Computed values

Task: estimate the rev-vdW-DF2 on r2SCAN+rVV10 geometries result for In adatom on a free-standing 1H-WSe₂ monolayer containing a single top-layer Se vacancy (remark: the same calculation in r2SCAN+rVV10 missed its lab check).
Answer: ΔE at the most stable site, relative to an adatom on the defect-free sheet -1.20 eV